Calculated properties

With GFN1-xTB (tight binding), we obtain for V3HfCN3 [P4mm] (remark: without LO-TO splitting) a highest phonon wavenumber at q = 0 (without LO–TO splitting) of 653 cm-1.
Calculations on titanium [Fm-3m, No. 225] with PBE yield a density of electronic states g(E) within roughly 0.2 eV on either side of the Fermi level of 1.637 states/eV per atom and an average vF of 3.568 10⁵ m/s.